Calculated properties

SevenNet-l3i5 (machine-learned potential) gives PbFe₂ZrO₆ in R3, No. 146 a B0 of 122 GPa.

GGA-PBEsol gives In₂GaPAs₂ in P-4m2, No. 115 a B0 of 63 GPa.